amorphous In-Ga-Zn oxide (In:Ga:Zn = 3:1:2), In atom (bonded to 5 O; 3.00 Å from the defect) at interstitial H (charge -1; as a hydroxyl; nearest metals Zn at 2.3 Å, In at 2.4 Å, In at 2.7 Å, In at 2.8 Å and In at 3.0 Å) | LAK on r2SCAN geometries (remark: such values missed their lab check, which had only other elements; a learned potential made the glass; metals trap two of the electrons, and in HSE06 such forms are almost never as stable as charge +1; includes a lasting rearrangement of the glass; the sign means little, as η is near 1) | ¹¹⁵In quadrupole coupling C_Q (eQV_zz/h) 222 MHz